DFT results

Task: estimate the r2SCAN+U result for monoclinic NiCs3GeO5 (space group Cm, No. 8).
Answer: mass density 4.00 g/cm³ and energy relative to competing phases 91 meV per atom

Q: What does DFT-r2SCAN give for orthorhombic ClO2F3 (space group Pnma, No. 62)?
A: The calculated smallest valence-to-conduction band separation at the same k-point is 3.83 eV.